DFT results

NaTlMn₂I₈ in #147 by r2SCAN+U+rVV10 -> magnetic moment 0.67 μB/atom
K3La3UTe8 in R-3m by r2SCAN+rVV10 -> magnetic moment 0.13 μB/atom
C₁₇H₁₂MnNO₄ in #2 by r2SCAN+rVV10 -> magnetic moment 0.00 μB/atom
Sc₄Co₂CuZn in #166 by r²SCAN -> magnetic moment 0.11 μB/atom
Li₂Fe(CO₃)(PO₄) in #2 by r2SCAN+U -> magnetic moment 0.00 μB/atom
Rb₂Cu(H₂P₂O₇)₂·2H₂O in #2 by r2SCAN+U -> magnetic moment 0.03 μB/atom
VPt₉Zn₂ in #123 by r²SCAN -> magnetic moment 0.00 μB/atom
La₃AgSn in #12 by r²SCAN -> magnetic moment 0.15 μB/atom
CuPdO3 in Cmmm by r2SCAN+U -> magnetic moment 0.00 μB/atom
PaInBi₂ in #123 by r2SCAN+rVV10 -> magnetic moment 0.00 μB/atom
CsNi(CO3)2 in C2/c by r2SCAN+U -> magnetic moment 0.10 μB/atom
BaCu₂V₂O₈ in #122 by r2SCAN+U -> magnetic moment 0.00 μB/atom
V₁₂Zn₃Al in #47 by r²SCAN -> magnetic moment 0.00 μB/atom
Y₃Ti₃O₈Se₂ in #11 by r2SCAN+U -> magnetic moment 0.00 μB/atom
Ni₅Cu₇ in #65 by r²SCAN -> magnetic moment 0.19 μB/atom
LaCeO₂S in #156 by r²SCAN -> magnetic moment 0.20 μB/atom